Computed values

We ran GGA-PBEsol on HgZn₅S₅Se (P3m1) and found that its volume is 21 Å³/atom.
When K4OBr2 (I4/mmm) (+2% uniaxial strain along [110]) is calculated with vdW-DF-cx (remark: doubtful), the direction-averaged hole mass mh (harmonic mean) is 1.539 mₑ.
When Sc2CrNi9 (P4/mmm) is calculated with mBEEF, the DOS near EF (about ±0.4 eV) is 0.882 states/eV per atom and the highest spin magnetic moment among all atomic sites is 2.421 μB.
When Mg₂CdZnS₄ (P3m1) is calculated with GGA-PBEsol, the static relative permittivity is 8.
We ran GGA-PBEsol on ZrNb₂MoGe₄ (R3̄m) and found that its DOS near EF (about ±0.2 eV) is 0.848 states/eV per atom.
We ran EAM (force field) on Au (Fm-3m) and found that its K0 is 167 GPa. As measured, it has a bulk modulus of 171 GPa (fcc, 298 K, from elastic constants).
We ran GGA-PBEsol on Sr₂Hg₂InGa₅ (C2) and found that its heat of formation is -0.4 eV/atom.
When In₂B₃N₄As (Imm2) is calculated with rev-vdW-DF2, the volume is 12 Å³/atom.
When Ca2V3O8 (C2/m) (-1.5% biaxial strain in the (001) plane) is calculated with HSE, the magnetic moment is 0.2 μB per atom.
We ran r2SCAN-L on FeCo₄Cu₃ (Pmmm) (ε_biax = +3% in the (100) plane) and found that its magnetic moment is 1.2 μB per atom.
When Pb₃ZrTiRuO₉ (Amm2) is calculated with HISS, the magnetic moment is 0.1 μB per atom.
When Mo₃Rh (Pm3̄n) (ε_biax = +0.75% in the (110) plane) is calculated with r²SCAN, the volume is 15 Å³/atom.